Calculated properties

formula & system & method & remark & Arrhenius desorption energy E$_{des}$ of the gaseous product, T = 250 °C [eV] & log10(k$_{des}$/s⁻¹) of the gaseous product at 250 °C \\
\hline
amorphous HfO$_2$ surface with an OH density of 6.7 nm⁻² & reaction C2H6ClOSi* + H* → C2H7ClOSi at a full inhibitor layer of dichlorodimethylsilane (bound by SiMe2Cl2 + H* → SiC2H6Cl* + HCl; 3.3 per nm²), 1.19 nm² surface unit cell & transition-state theory on ωB97M-V//r²SCAN+rVV10 & r2SCAN+rVV10 missed its lab check on layers' densities and losses; one patch of a glass that a learned potential made & 0.99 & 8.7 \\
methylated amorphous SiO$_2$ with 2.8 Si-CH$_3$/nm² and 1.4 OH/nm² (model of SiOCH) & reaction OH* + PhPO3H2 → C6H6O3P* + H2O (PhPO3H2 = phenylphosphonic acid), 1.45 nm² supercell, gas pressure 10 Pa & transition-state theory on optB88-vdW//r²SCAN+rVV10 & not checked against measurements; one patch of a glass that a learned potential made; the slab may have a lower form & 0.39 & 11.4 \\